Calculated properties

InAsS in C2/m was studied in HSE06+D3(BJ), where its V/N equals 25 Å3/atom.